HfSiO4 (I41/amd), F on O's site next to interstitial H, charge +1, spin 1/2, about C1 symmetry, nucleus: Hf with 8 O at 2.11 to 2.27 Å, 4.11 Å from the atom with the most spin; PBEsol on HSE06 geometries (remark: this charge is never the stable one; the isotropic part lacks core polarization); isotropic ¹⁷⁷Hf hyperfine coupling a: 9.51 MHz; axial ¹⁷⁷Hf hyperfine coupling b (A∥ = a + 2b): 1.01 MHz
C3H4N2 binding to [Co(C3H4N2)(H2O)5]³⁺ in water (giving [Co(C3H4N2)2(H2O)4]³⁺ + H2O), ligand, in any protonation state: pyrazole; PBE0-D3(BJ)/SMD//B3LYP-D4 with 12 explicit outer waters (remark: the same calculation in ωB97M-V/SMD missed its lab check; the method's mean absolute error on like measurements is 3.3 log units); log10 of the binding constant at 25 °C: 6.0
a-InGaZnO4 surface at a coverage of 6.9 OH/nm², band of the Ga-O stretch of OH bonded to Ga (the lower in wavenumber of 2 such; one mode per cell) at the reacting site after the step O-H* + O-AlMe2* → (O)2AlMe* + CH4 (earlier: AlMe3 monomer binds at O-H and loses Me as CH4), cell area 1.2 nm²; r2SCAN+rVV10 (remark: one small patch, and a learned potential made the glass; the product may have lower forms); mean length of the stretching bonds: 1.821 Å
rearranged form of bare β-Si3N4(0001), recoil ejection of Si from the surface, kick 25° from the outward normal at a random open azimuth to the Si atom, which has 3 Si-N bonds to the surface and lies 0.66 Å below the highest atom, 1.50 nm² cell at 0 K, one trajectory after a recoil of 19.74 eV, the departing fragment being the kicked atoms with any ligands that hung on them, less any that have broken away; r2SCAN molecular dynamics; force pulling the departing fragment back (at 5.54 fs): 3.39 eV/Å; force pulling the departing fragment back (at 10.6 fs): 0.84 eV/Å; force pulling the departing fragment back (at 15.83 fs): 3.27 eV/Å; force pulling the departing fragment back (at 21.36 fs): 5.27 eV/Å; force pulling the departing fragment back (at 27.48 fs): 5.91 eV/Å; force pulling the departing fragment back (at 34.59 fs): 5.28 eV/Å
amorphous In-Ga-Zn-O (In:Ga:Zn = 1:3:2), O vacancy (charge +1); HSE06 on r2SCAN geometries (remark: not checked against measurements; a learned potential made the glass; such forms are almost never the stable ones; some sites may ionize in a larger cell); standard deviation of the whole ESR pattern from In, Ga and H hyperfine splittings (mean over 36 sites): 154.9 mT; standard deviation of the whole ESR pattern from In, Ga and H hyperfine splittings (lowest of 36 sites): 35.7 mT; standard deviation of the whole ESR pattern from In, Ga and H hyperfine splittings (highest of 36 sites): 548.1 mT; scatter (1σ) of the standard deviation of the whole ESR pattern from In, Ga and H hyperfine splittings (over 36 sites): 146.8 mT
unfunctionalized (10-10) face of ZnO in the wurtzite structure, surface Zn atom (bonded to 3 O, and to S of the adsorbate; level with the adsorbate-free surface's top heavy atom) beside intact adsorbed EtSH, surface coverage 0.75 nm⁻²; HSE06 ΔSCF on r2SCAN+rVV10 geometries (remark: its lab check passed, but had no case like this; at best metastable, as a reacted form is lower); core-level Zn 2p3/2 binding-energy shift (relative to the substrate's own line): 0.33 eV
C (Fd-3m), substitutional S atom (S_C), charge -1, spin 1/2, about C2v symmetry, nucleus: C with 4 C at 1.53 to 1.58 Å, 2.67 Å from the atom with the most spin, mean of 2 alike; r2SCAN on HSE06 geometries (remark: probably depends on the cell's size); net spin on the atom (in its Voronoi cell): 0.014 electrons
CoSi2 (Fm-3m), V on Si's site; optB86b-vdW on r2SCAN geometries (remark: not checked against measurements); solution energy (against bulk V and bulk Si): 0.07 eV
bare Mo(110), one impact of a neutral 50 eV Ar atom, incident along the normal, on a line that passes 1.56 Å from Mo at the top and 1.68 Å from Mo at the top, slab at 0 K, depths below the host's highest atom, negative above it; r2SCAN molecular dynamics (remark: one trajectory, not a mean); gain in potential energy (at 0.8 fs): -0.03 eV; gain in potential energy (at 5 fs): 0.04 eV; gain in potential energy (at 9.2 fs): 0.38 eV; gain in potential energy (at 13.4 fs): 1.53 eV; gain in potential energy (at 17.7 fs): 5.47 eV; gain in potential energy (at 22.4 fs): 16.02 eV
low-cristobalite SiO2 (101) facet terminated by single silanols at 4.9/nm², surface O atom (bonded to Si, and to Sb of the adsorbate; 0.4 Å below the adsorbate-free surface's top heavy atom) beside the adsorbed product of the step O-SbI2* + H2O → O-SbI(OH)* + HI (earlier: SbI3 binds at O-H and loses I as HI), surface coverage 0.61 nm⁻²; r2SCAN on r2SCAN+rVV10 geometries (remark: the product may have lower forms); Bader charge of O (ground state): -1.46 e
In-Zn-O in the amorphous phase (In:Zn at. ratio 1:2), O atom (bonded to 4 Zn; 3.96 Å from the defect) at an O vacancy (charge +2; the missing O was bonded to 3 Zn; nearest metals Zn at 2.1 Å, Zn at 2.2 Å, Zn at 2.8 Å, Zn at 2.8 Å and Zn at 3.2 Å); HSE06 on r2SCAN geometries (remark: such values missed their lab check; a learned potential made the glass); quadrupole coupling C_Q of ¹⁷O: 1.67 MHz
Ga at the Si site near the Si3N4-on-GaN polar-face interfaces, 4.0 Å into the amorphous Si3N4 from interface 1, the Ga face, (0001), of GaN against Si3N4, at a site bonded to 4 N, Fermi level at the VBM of GaN, against α-Ga and Si; HISS (remark: one site in one model; a hybrid's energy for a metal is a doubtful reference; not checked against measurements); formation energy (charge 0): 4.26 eV; formation energy (charge -1): 5.32 eV
wurtzite GaN (P6_3mc), Fe–S defect pair (Fe_Ga–S_N), charge +1, spin 5/2, about C3v symmetry, nucleus: Ga with 3 N at 1.91 Å and 1 S at 2.26 Å, 3.75 Å from the atom with the most spin, mean of 3 alike; DD-PBE0 on HSE06 geometries; quadrupole coupling eQVzz/h of ⁶⁹Ga: 42.1 MHz; net spin on the atom (in its Voronoi cell): 0.007 electrons
bare NiO(100) surface, etch step CH2F2(g) → CH2F (on 1 Ni and 1 O) + F (on 1 Ni) (CH2F2 breaking its C-F bond), 1.38 nm² surface cell; r2SCAN+rVV10 (remark: no Hubbard U); zero-point correction to the activation barrier (from the adsorbed state): -0.09 eV; zero-point correction to the transition-state energy (relative to the separated reactants): -0.04 eV; zero-point correction to the adsorption energy before reaction: 0.04 eV; zero-point correction to the reaction energy (from the separated reactants to the product): 0.03 eV
unpassivated Ta(110) surface, reaction TiCl3* → TiCl2* + Cl* (further dissociation; following TiCl4 → TiCl3* + Cl*; the grafted Ti is bonded to four Ta of the surface), 1.23 nm² surface cell; r2SCAN+rVV10; Ti-Cl distance at the transition state (a bond that the reaction breaks): 2.59 Å; lower bound on the transition state's imaginary frequency: 34 cm-1
Hf_Si defect near the polar-face SiO2/4H-SiC interface, 2.5 Å into the amorphous SiO2 from interface 2, the C face, (000-1), of 4H-SiC against SiO2, at a site bonded to 1 C + 3 O; DFT (r2SCAN) (remark: one site in one model; shallow levels aren't counted; includes a wider rearrangement of the stack; its rebonding leaves an atom further out short of a bond); stable charge with the Fermi level at the VBM of 4H-SiC: 1 e; stable charge with the Fermi level at the CBM of 4H-SiC: -2 e